Computed values

PBEsol on HSE06 geometries run on monoclinic HfO2 (space group P21/c), Ca on Hf's site next to Ta on Hf's site, charge -2, spin 1/2, about C1 symmetry, nucleus: O with 1 Ta at 2.04 Å and 2 Hf at 2.06 to 2.12 Å, 2.04 Å from the atom with the most spin (remark: the sign means little, as η is near 1) finished: ¹⁷O CQ = -1.55 MHz
r²SCAN+rVV10 run on OH-terminated α-cristobalite SiO₂(101) with 4.9 OH nm⁻² as single silanols, reaction Ga-O-H* + Ti(OMe)4 → Ga-O-Ti(OMe)3* + MeOH (next cycle's ligand exchange; following O-H* + GaMe3 → O-GaMe2* + CH4 and then O-GaMe2* + H2O → O-GaMe(OH)* + CH4 and then O-GaMe(OH)* + H2O → O-Ga(OH)2* + CH4; the grafted Ga is bonded to one O and one OH of the surface), 1.63 nm² supercell (remark: the reference surface relaxed to a lower form; the starting fragment isn't quite the equation's) finished: TS bond length of the new H-O bond = 2.00 Å, TS bond length of the new Ti-O bond = 2.11 Å, TS bond length of the scissile O-H bond = 0.97 Å, TS bond length of the scissile Ti-O bond = 1.92 Å